Calculated properties

r2SCAN+U gives CuNiMnO4 (space group Imma) a phonon mean free path at 50% cumulative lattice thermal conductivity at 300 K (BTE, r2SCAN+U) of 27.4 nm and a four-phonon contribution to the total scattering rate of heat-carrying phonons at 300 K (BTE, r2SCAN+U) of 9.8 %.
derived from AMSET without the carriers' screening of phonons (r2SCAN's bands fitted to HSE06's, with spin-orbit coupling), and from the phonons' Boltzmann equation (r2SCAN) predicts that wurtz-stannite GaCd2AgS4 has a peak n-type ZT at 600 K with the lattice thermal conductivity scaled from 300 K of 0.211.
r2SCAN predicts that ScIrO4 (space group P2/c) has a crystal density of 7.35 g/cm3, an E_hull (compound itself excluded from the hull) of 74 meV/atom, an energy of cohesion of 5.76 eV atom⁻¹ and a DOS at EF of 0.21 per eV per atom.
r2SCAN gives CaPtGe (space group Pnma) a median-to-maximum ratio of the plasma frequencies along the three principal axes of 0.86, a flat-surface solar absorptance of 43 %, a visible light transmittance of a film 10 nm thick of 47 %, a LSPR quality factor −ε′/ε″ (λ = 633 nm) of 0.38, a spectral reflectance at 633 nm of 55 % and a reflectivity difference ΔR between polarisations at λ = 633 nm of 31 points.